Computed values

formula; system; theory; remark; result
gas-phase oxidative addition TaHCp2 + HCl → TaH2Cp2Cl; -; ωB97X-D3(BJ); the path may end in a higher isomer of the product; "separation in the product of the chlorine and hydrogen atoms whose bond was cleaved 3.86 Å; Mayer bond order (MBO) of the cleaved Cl–H bond in the product 0.00; new Ta–Cl bond length in the product 2.49 Å; Ta–Cl Mayer bond order in the product (new bond) 0.84; new Ta–H bond length in the product 1.72 Å; Ta–H Mayer bond order in the product (new bond) 0.84"
gas-phase Rh(hfac)(CO) + HCl oxidative addition yielding RhH(hfac)Cl(CO); hfac: hexafluoroacetylacetonate; ωB97X-D3(BJ); -; "separation in the product of the chlorine and hydrogen atoms whose bond was cleaved 2.73 Å; Mayer bond order (MBO) of the cleaved Cl–H bond in the product 0.02; new Rh–Cl bond length in the product 2.26 Å; Rh–Cl Mayer bond order in the product (new bond) 1.00; new Rh–H bond length in the product 1.49 Å; Rh–H Mayer bond order in the product (new bond) 0.97"